First-principles data

transition-state theory on optB88-vdW//r²SCAN+rVV10 (no better than guessing on published processes) gives the initial uptake of (cyclopentadienyl)tris(dimethylamido)hafnium after the inhibitor acetylacetone (enol) (100 Pa; a layer with a one-molecule gap in each cell wherever it stays) on bare W(110) surface relative to amorphous SiO2 with 4.1 OH nm⁻² (precursor at 10 Pa) (remark: r2SCAN+rVV10 missed its lab check on sticking probabilities; first steps on ideal surfaces, not a film's selectivity; one patch of a glass that a learned potential made; the limits are for a further step that takes 1 s or no time; the slab has a lower form; this approach missed its lab check on selectivity; uptake on W(110) may be too high) a lower estimate of log10 of the relative uptake rate, W(110) vs. SiO2, at T = 150 °C of -1.8 and an upper end of the range of log10(rate on W(110) / rate on SiO2) for uptake at 150 °C of 0.0.